First-principles data

HSE06 + spin-orbit coupling gives Ba5As2OS [Cmc21] a undoped conductivity over relaxation time (600 K) of 7.5e-05 ×10¹⁸ per Ω m s and a undoped conductivity over relaxation time (900 K) of 0.0049 ×10¹⁸ per Ω m s. r²SCAN + spin-orbit coupling predicts that holes in hexagonal perovskite Ba5Ta4O15 has a Seebeck coefficient at 900 K (doping 1e+18 per cm³) of 825 μV/K, a Seebeck coefficient at 900 K (doping 1e+19 per cm³) of 627 μV/K, a Seebeck coefficient at 900 K (doping 1e+20 per cm³) of 429 μV/K and a Seebeck coefficient at 900 K (doping 1e+21 per cm³) of 236 μV/K. r2SCAN gives keutschite (AgCu2AsS4) a rms displacement along one axis at 298 K (Ag) of 0.159 Å, a rms displacement along one axis at 298 K (Cu) of 0.137 Å, a rms displacement along one axis at 298 K (As) of 0.089 Å and a rms displacement along one axis at 298 K (S) of 0.108 Å. HSE06 + spin-orbit coupling gives holes in 6R-PbI2 a Seebeck coefficient at 900 K (doping 1e+18 per cm³) of 731 μV/K, a Seebeck coefficient at 900 K (doping 1e+19 per cm³) of 534 μV/K, a Seebeck coefficient at 900 K (doping 1e+20 per cm³) of 345 μV/K and a Seebeck coefficient at 900 K (doping 1e+21 per cm³) of 188 μV/K.